* orthorhombic AlAu₆Si in Pmc2₁, orthorhombic: DFT (r2SCAN) formation energy -0.10 eV per atom
* K2Na3B3 in P4mm: DFT (r2SCAN) formation energy -0.02 eV per atom